Calculated properties

- the reaction Ru(cymene)(tmm)(g) + 28/3 HCHO(g) → Ru(s) + 7 C2H2(g) + 28/3 CO(g) + 37/3 H2(g), cymene: p-cymene, tmm: trimethylenemethane: CCSD(T) with measured sublimation enthalpies reaction enthalpy ΔH at T = 298 K 14.92 eV
- the reaction 2 NiCp2(g) + SiH3CH3(g) → Ni2Si(s) + 4 CpH(g) + 1/2 C2H4(g): CCSD(T) with measured sublimation enthalpies and rev-vdW-DF2's formation energy of the solid reaction enthalpy ΔH at T = 298 K -1.30 eV